Computed values

| compound | symmetry | case | functional | remark | result | experimental value |
|---|---|---|---|---|---|---|
| trigonal Sc9In2GaN3 | No. 164 | in the Ti9In2GaN3 lattice | DFT-LDA | - | electronic density of states near the Fermi level (within about 0.4 eV) 0.362 states/eV per atom | - |
| tetragonal Sr2Zn3Ga4Si | No. 115 | - | TM | - | electronic density of states near the Fermi level (within about 0.2 eV) 0.301 states/eV per atom | - |
| rhombohedral ZnSe (zinc selenide) | No. 160 | - | MS2 | - | hole conductivity effective mass (directional harmonic mean) 0.316 m_0 | ZnSe (zincblende, F-43m): hole mass = 0.6 m_e (300 K) |
| tetragonal BeTl2GeTe4 | No. 121 | 33% unlike-species pairs, I-42m ordering | HSE | doubtful: it includes the strain energy of another functional's geometry | ΔH_f -0.24 eV per atom | - |
| PbGe2H6 | C2/m | - | r²SCAN | - | calculated minimum direct band gap 0.727 eV | - |
| orthorhombic Ca2HfNb3Ir4 | No. 21 | - | MACE-MPA-0 (machine-learned potential) | - | bulk modulus K 121 GPa | - |
| hexagonal ZrCrN2 | No. 174 | - | rev-vdW-DF2 | - | electronic density of states near the Fermi level (within about 0.4 eV) 0.486 states/eV per atom | - |
| tetragonal CeCu2Sn2 | No. 139 | - | PET-OMat-S (machine-learned potential) | - | ΔH_f -0.35 eV per atom | - |
| fluoroperovskite TlCaF3 | - | - | HSE | - | calculated minimum direct band gap 5.816 eV; optical transition energy (median) 9.566 eV | - |
| orthorhombic Cs4Ca4AsPSb2 | No. 42 | - | GGA-PBEsol | - | cell volume per atom 38.3 Å^3/atom | - |
| tetragonal HfTiCoSi2 | No. 119 | - | GGA-PBEsol | - | mass per unit volume 7.315 g/cm³; mean nearest-neighbor separation 2.473 Å; a-axis lattice constant 3.700 Å; lattice parameter c 11.32 Å; average of the 8 shortest interatomic distances from the Ti site 2.846 Å | - |
| Sc3P2Bi | P63/mmc | -3% uniaxial strain along [0001] | r²SCAN | - | average lateral strain 1.071 % | - |
| orthorhombic V2MoO8 | No. 35 | uniaxial strain ε = +1.5% along [100] | PBEsol+U | - | hole conductivity effective mass (directional harmonic mean) 1.932 m_0; energy difference ΔE with respect to the unstrained lattice 2.326 meV/atom; uniaxial stress (tension positive) 3.958 GPa | - |
| monoclinic Cu2HgIn2Se5 | No. 8 | - | r²SCAN | - | calculated VBM–CBM gap 0.00 eV | - |
| monoclinic AgAuS2 | No. 12 | - | rev-vdW-DF2 | - | ΔH_f -0.13 eV per atom | - |
| tetragonal Hf2Ir2Co2InSn | No. 115 | - | PET-OMat-S (machine-learned potential) | - | elastic constant C44 94.45 GPa; Hill-averaged Poisson ratio 0.308; polycrystalline longitudinal sound velocity 4.415 km s⁻¹; polycrystalline transverse sound velocity 2.324 km s⁻¹; Debye temperature from elastic constants 303.6 K | - |